Simulation summary

| crystal | space group | system | functional | N(E) within ~0.2 eV of E_F [states/eV per atom] |
|---|---|---|---|---|
| orthorhombic AuMgSr (001) | Pnma | 17.8 Å thin film | MS1 | 0.560 |
| Sc3HfSn2C2 | P3m1 | (11-20) surface, 8.3 Å film | HISS | 0.252 |
| hexagonal RuY6Sb2 (10-10) | P-62m | 14.1 Å thin film | GGA-PBEsol | 1.005 |
| hexagonal Ni4Zr3Si2 (10-10) | P-62m | 21.8 Å thin film | r²SCAN | 0.886 |